PBEsol gives the band of the bend of OH bonded to Si (the highest in wavenumber of 3 such; one mode per cell) at the reacting site before the step Hf-O-H* + HfCl4 → Hf-O-HfCl3* + HCl (earlier: HfCl4 binds at O-H and loses Cl as HCl, then H2O replaces the grafted group's Cl with OH, releasing HCl (three times)) on Q³ α-cristobalite SiO$_2$(101) surface (4.9 SiOH nm⁻²) (in-plane cell area of 1.6 nm²) (remark: such values missed their lab check in r2SCAN+rVV10) a harmonic frequency of 1108 cm-1. r2SCAN gives a phosphorus atom occupying a hafnium lattice site in monoclinic HfO$_2$ (charge +1, C1 symmetry, local vibrational mode: the 4th highest of 4, mainly a stretch of O-P) (remark: its lab check passed, but had no case like this; may lie within the host's longitudinal optical band) a harmonic vibrational frequency of 862 cm-1 and a harmonic wavenumber after ¹⁶O → ¹⁸O isotopic substitution of one oxygen atom 1.59 Å from the defect's phosphorus of 834 cm-1.